Task: estimate the PBEsol+U result for Sr2GaVO6 (Fm-3m) (remark: doubtful).
Answer: mh* (harmonic average over directions) 1.082 m_e